DFT results

perovskite KCoF3 in Pm-3m / AM05 (remark: the highest polar mode's; the same as its TO mode, since it is a metal in this method) / long-wavelength LO phonon frequency ωLO 409 cm-1
ZnO (zinc oxide) / B3LYP (remark: the highest of several in any direction) / long-wavelength LO phonon frequency ωLO 571 cm-1; vs experiment: zone-centre LO phonon = 583 cm⁻¹ (wurtzite, E1, bulk sample, Raman spectroscopy)
chalcopyrite CuGaS2 in I-42d / r²SCANh (remark: the highest of several in any direction) / long-wavelength LO phonon frequency ωLO 399 cm-1
zircon-type lutetium orthovanadate in I4_1/amd / HSEsol (remark: the highest of several in any direction) / long-wavelength LO phonon frequency ωLO 1012 cm-1
rock salt europium selenide in Fm-3m / optB86b-vdW (remark: the same as its TO mode, since it is a metal in this method) / long-wavelength LO phonon frequency ωLO 146 cm-1; vs experiment: zone-centre LO phonon = 189 cm⁻¹ (cubic, 2 K, IR measurement)
tetragonal BiOBr in P4/nmm / BLYP (remark: it relaxed far from the starting structure; the highest of several in any direction) / long-wavelength LO phonon frequency ωLO 475 cm-1
brucite Mg(OH)2 in P-3m1 / r²SCAN+D3 (remark: the highest of several in any direction) / long-wavelength LO phonon frequency ωLO 3860 cm-1
scheelite SrWO4 in I41/a / r²SCAN (remark: the highest of several in any direction) / long-wavelength LO phonon frequency ωLO 905 cm-1
scheelite-type calcium molybdate in I4_1/a / RPBE (remark: the highest of several in any direction) / long-wavelength LO phonon frequency ωLO 871 cm-1
B1 niobium carbide / AM05 (remark: the same as its TO mode, since it is a metal in this method) / long-wavelength LO phonon frequency ωLO 545 cm-1
sanmartinite (zinc tungstate) / HSEsol (remark: the highest of several in any direction) / long-wavelength LO phonon frequency ωLO 937 cm-1
tetragonal FeSb2O4 in P4_2/mbc / HSEsol (remark: the highest of several in any direction) / long-wavelength LO phonon frequency ωLO 741 cm-1